Computed values

r2SCAN+rVV10 predicts that a free-standing (101) slab of tetragonal (P42/nmc) Hf0.5Zr0.5O2 with 5 cation layers (indexing cell: 3.6 × 3.6 × 5.2 Å, cation order: alternating Hf/Zr planes, biaxial strain: -1.5%, adsorbates: none) (remark: not checked against measurements; the k-mesh can miss a band edge) has an ionisation energy (polarization's positive face) of 7.24 eV, an ionisation energy (polarization's negative face) of 7.30 eV, an electron affinity (polarization's positive face) of 2.81 eV, an electron affinity (polarization's negative face) of 2.87 eV and a calculated band gap (counting any surface states) of 4.4 eV. r2SCAN+rVV10 predicts that an isolated slab with 6 metal-atom layers built from bulk ferroelectric Pca21 ZrO2 in the (010) orientation (bulk P along [001], NH3 surface density of 1 per 27 Å² on each of the two faces) (remark: the same calculation in HSE06 missed its lab check; sensitive to the arrangement of H; the k-mesh can miss a band edge) has an ionisation energy (from the bulk band edge, mean of both faces) of 5.67 eV. r2SCAN+rVV10 predicts that a slab model of the monoclinic HfO2 (110) surface (P21/c, free-standing, 8 cation layers) (surface loading of 1 HF for every 38 Å² of each face) (remark: the same calculation in HSE06 missed its lab check; sensitive to the arrangement of H; the k-mesh can miss a band edge) has an ionisation energy (from the bulk band edge, mean of both faces) of 7.75 eV.